DFT results

interface between Zr2Ga and c-BN(001) / r2SCAN / interfacial energy: 2.73 J/m^2
interface between ScNi and ZnO(000-1) / r2SCAN / interfacial energy: -3.97 J/m^2
YAg on GaN(0001) / r2SCAN / interfacial energy: 0.07 J/m^2
interface between Pd5B2 and Ge(111) / r2SCAN / interfacial energy: 0.20 J/m^2
Ir2Si on Si(001), with segregated Ga / r2SCAN / interfacial energy: -0.01 J/m^2
interface between Y3Si5 and Si(111), with Ti segregated at the interface / r2SCAN / interfacial energy: 0.16 J/m^2
interface between RuB2 and diamond(110) / r2SCAN / interfacial energy: 4.19 J/m^2
Nb3Ga on GaP(001) / r2SCAN / interfacial energy: 0.54 J/m^2
Be on ZnSe(001) / r2SCAN / interfacial energy: 1.63 J/m^2
interface between Ag3Sb and diamond(110) / r2SCAN / interfacial energy: 4.37 J/m^2
interface between RhSn2 and 6H-SiC(000-1) / r2SCAN / interfacial energy: 1.41 J/m^2
interface between LaOs2 and β-Ga2O3(100) / r2SCAN / interfacial energy: -3.44 J/m^2
interface between V3Si and GaN(000-1) / r2SCAN / interfacial energy: 0.78 J/m^2
AuCu on diamond(111) / r2SCAN / interfacial energy: 4.52 J/m^2
interface between PdSi and Si(001), with S segregated at the interface / r2SCAN / interfacial energy: 0.88 J/m^2
interface between ErSi and InAlP2(001) / r2SCAN / interfacial energy: -0.82 J/m^2